DFT results

crystal & symmetry & case & lab value & method & calculated E_gap [eV] \\
\hline
Re4Fe2PtPd3 & P4mm & on the lattice of Re4Fe2PtNi3 & - & HSE06 & 0.00 \\
ordered Ta0.25Nb0.75S2 & Imm2 & 1.5 GPa & - & optB88-vdW & 0.00 \\
Sr2Au3Ag4 & Fmmm & +0.75% uniaxial strain along [001] & - & HSE06 & 0.00 \\
face-centered cubic krypton & - & - & band gap = 11.6 eV (solid, single crystal) & sX-LDA & 8.14 \\
MgAgGaTe3 & Cm & - & - & GW (G0W0@r2SCAN) & 1.24 \\
YAuZn & Pnma & - & - & HSE12s+SOC & 0.00 \\
antiperovskite Sr3SnO & Pm-3m & +1.5% [110]/[001] shear strain & - & SOGGA11-X & 1.45 \\
Ni4Cu3In3 & P2/m & - & - & HSE06 & 0.00 \\